DFT results

crystal; symmetry; system; theory; result
RhAuCu₄; F4̄3m; neutral Cu-site vacancy (V_{Cu}), 24-atom supercell; DFT (r2SCAN); density of states within about 0.4 eV of the Fermi level 0.436 states/eV per atom
hexagonal MoSi₂; -; Sn substitutional on Si (Sn_{Si}), 1 of 18 replaced; DFT (r2SCAN); substitution energy 2.12 eV